Simulation summary

## monoclinic ZrO2 (P21/c), In on Zr's site, charge -1, atom: Zr with 7 O at 2.00 to 2.29 Å, 3.9 Å from the defect
r²SCAN results
net Bader charge on Zr in the ground state: 2.65 e
Zr Bader charge variation ΔQ with respect to the perfect lattice: -0.01 e